First-principles data

PuBr2F [P63/mmc, #194] | r²SCAN+rVV10 | magnetisation: 0.57 T